α-cristobalite SiO2(101) with 4.9 single silanols per nm², band of the Si-O stretch of OH bonded to Si (mixed with the motion of the slab's own bonds; one mode per cell) at the reacting site before the step O-HfBr3* + H2S → O-HfBr2(SH)* + HBr (earlier: HfBr4 binds at O-H and loses Br as HBr), 1.6 nm² cell | rev-vdW-DF2 (remark: such values missed their lab check in r2SCAN+rVV10) | ω$_{harm}$: 937 cm⁻¹
HfO2 (space group Pca21), Si on Hf's site next to Ti on Hf's site, charge 0, C1 symmetry, local vibrational mode: the only one, mostly of atoms other than the defect's Si | PBEsol at r²SCAN's lattice (remark: its lab check passed, but had no case like this; may lie within the host's longitudinal optical band) | harmonic vibrational wavenumber: 796 cm⁻¹